DFT results

| Crystal | Symmetry | System | Functional | Remark | Largest spin moment on one atom [μB] |
|---|---|---|---|---|---|
| Ce6Ge3Br4Cl2 | C2/m | - | HSE06+D3(BJ) | - | 0.979 |
| orthorhombic CsPdCl3 | Ibam | Pd-site Ga, substituted fraction x = 1/8 | r2SCAN meta-GGA | doubtful: this method may have relaxed the cell to another structure than the given one | 0.656 |
| triclinic Cu3Nb2O8 (010) | P-1 | slab thickness = 14.4 Å | r2SCAN meta-GGA | not the ground state | 0.677 |
| tetragonal Ti4MoCu3 | P4/mmm | Mo-site Mn, substituted fraction x = 1/4 | SOGGA11 | doubtful | 0.477 |
| monoclinic Ni2PtF8 | C2/m | - | r2SCAN+rVV10 | not the ground state | 1.752 |
| orthorhombic Ga9Al17PbP18As9 | Imm2 | - | DFT-LDA | doubtful | 0.000 |
| CsLiZrF6 | P312 | neutral Li interstitial, 27-atom cell | r2SCAN meta-GGA | doubtful: two programs disagree under PBEsol | 0.661 |
| tetragonal Y2MnSe4 | I41/amd | - | r2SCAN+rVV10 | - | 4.478 |